Calculated properties

When PbTaNO2 [P4/mmm] (fixed BaTaNO2 cell) is calculated with SCAN, the hole effective mass mh* harmonically averaged over directions is 0.365 m_0.

When BaSr3Zr4O12 [P-42m] (+0.5% biaxial strain in the (001) plane) is calculated with DFT-r2SCAN (remark: doubtful), the hole effective mass mh* harmonically averaged over directions is 2.800 m_0.

When Mg2GaSbN4 [Pmc21] is calculated with DFT-PBEsol (remark: doubtful), the hole effective mass mh* harmonically averaged over directions is 1.454 m_0.

We ran rMS-RPBEl on SrPtS2O [Cmcm] and found that its hole effective mass mh* harmonically averaged over directions is 2.064 m_0.

We ran MN12-SX on cubic WO3 (at a pressure of 5 GPa) (remark: doubtful) and found that its hole effective mass mh* harmonically averaged over directions is 1.585 m_0.

When C8H6Te2 [P21/c] is calculated with TM (remark: doubtful), the hole effective mass mh* harmonically averaged over directions is 1.421 m_0.

We ran mBEEF on LaYIn2O6 [P4/mmm] (remark: doubtful) and found that its hole effective mass mh* harmonically averaged over directions is 0.659 m_0.

We ran DFT-PBEsol on B-Ta2O5 [C2/c] (-4.5% strain along the [100] axis, no transverse cell relaxation) (remark: doubtful) and found that its hole effective mass mh* harmonically averaged over directions is 4.001 m_0.

When C12O12Ru4S4 [I-43m] (at 3 GPa) is calculated with DFT-HSE06 (remark: doubtful), the hole effective mass mh* harmonically averaged over directions is 4.795 m_0.

When La2S2HF [P-6m2] is calculated with DFT (LDA), the hole effective mass mh* harmonically averaged over directions is 1.006 m_0.

When Ag2Al2S3Te [C2] (+1.6% strain along the [001] axis, no transverse cell relaxation) is calculated with DFT-r2SCAN (remark: doubtful), the hole effective mass mh* harmonically averaged over directions is 1.276 m_0.

When C8H16N2O8S2 [P-1] (uniaxial [001] strain of -0.5%) is calculated with HISS (remark: doubtful), the hole effective mass mh* harmonically averaged over directions is 8.174 m_0.

When LaScAl2O6 [R32] is calculated with DFT-PBEsol, the hole effective mass mh* harmonically averaged over directions is 0.994 m_0.

We ran DFT-r2SCAN on Cs2LiRhF6 [Fm-3m] (remark: doubtful) and found that its hole effective mass mh* harmonically averaged over directions is 9.153 m_0.

When CaMg3Ge8O20 [Pm] is calculated with DFT-PBEsol (remark: doubtful), the hole effective mass mh* harmonically averaged over directions is 2.572 m_0.

We ran MS1 on CS2 [Cmce] and found that its hole effective mass mh* harmonically averaged over directions is 1.732 m_0.

When Ge2H6O2S [Cmcm] is calculated with r2SCAN+D3(BJ), the hole effective mass mh* harmonically averaged over directions is 1.444 m_0.

When tetragonal scheelite BiVO4 [I41/a] (+1.6% biaxial strain parallel to (001), zero out-of-plane strain) is calculated with DFT-PBEsol, the hole effective mass mh* harmonically averaged over directions is 1.172 m_0, the elastic strain energy is 6.378 meV per atom and the mean in-plane normal stress in the tension-positive convention is 4.877 GPa.

When spinel ZnGa2O4 [Fd-3m] is calculated with AM05, the hole effective mass mh* harmonically averaged over directions is 1.628 m_0.

When Sr2LuAsO6 [C2/m] is calculated with DFT-r2SCAN (remark: doubtful), the hole effective mass mh* harmonically averaged over directions is 2.068 m_0.

When Be2Zn2STe3 [R3m] is calculated with DFT-r2SCAN, the hole effective mass mh* harmonically averaged over directions is 0.324 m_0, the Voigt–Reuss–Hill shear modulus is 34.73 GPa, the VRH-averaged elastic modulus E is 87.20 GPa, the elastic modulus C11 is 109.7 GPa and the elastic modulus C12 is 34.29 GPa.

We ran DFT (LDA) on TaNbO5 [Pm] (remark: doubtful) and found that its hole effective mass mh* harmonically averaged over directions is 2.014 m_0.

We ran DFT-r2SCAN on NaAu3HfTe4 [P-43m] ((001)-plane biaxial strain: +3.6%) and found that its hole effective mass mh* harmonically averaged over directions is 0.352 m_0, its elastic strain energy is 11.47 meV per atom and its mean in-plane normal stress in the tension-positive convention is 1.616 GPa.

We ran DFT (LDA) on Hg3ZrSe2Br6 [P21/c] and found that its hole effective mass mh* harmonically averaged over directions is 2.275 m_0.

We ran LDA+U+SOC on BaPrAlO4 [I4mm] and found that its hole effective mass mh* harmonically averaged over directions is 1.294 m_0, its maximum site-projected spin moment is 1.831 μ_B and its maximum absolute site-resolved orbital moment m_orb is 2.874 μ_B.

We ran MN15-L on Ca2ZnS3 [P-3m1] and found that its hole effective mass mh* harmonically averaged over directions is 0.647 m_0.

We ran DFT-PBEsol on MgHg2Cd2Te5 [R3m] (fixed MgHg2Zn2Te5 cell) (remark: doubtful: the gap is so narrow that the bands may be inverted) and found that its hole effective mass mh* harmonically averaged over directions is 0.087 m_0.

When Al2B4N3As3 [Amm2] (on the lattice of Ga2B4N3As3) is calculated with DFT-r2SCAN, the hole effective mass mh* harmonically averaged over directions is 0.462 m_0.

When Al2SeS [P21/m] is calculated with rev-vdW-DF2, the hole effective mass mh* harmonically averaged over directions is 0.520 m_0, the Voigt–Reuss–Hill shear modulus is 18.44 GPa, the VRH-averaged elastic modulus E is 46.23 GPa and the isotropic Poisson ratio (VRH) is 0.253.

When Nb2O5 [Pmma] (+1% biaxial strain in the (001) plane) is calculated with DFT-r2SCAN, the hole effective mass mh* harmonically averaged over directions is 1.776 m_0, the elastic strain energy is 3.132 meV per atom and the mean in-plane normal stress in the tension-positive convention is 4.315 GPa.

We ran PBEsol+D3(BJ) on SrClI [C2/m] (remark: doubtful) and found that its hole effective mass mh* harmonically averaged over directions is 1.300 m_0.

We ran DFT-PBEsol on La3Y2LuO9 [P3m1] ((10-10)-plane biaxial strain: -1.5%) (remark: doubtful) and found that its hole effective mass mh* harmonically averaged over directions is 3.628 m_0.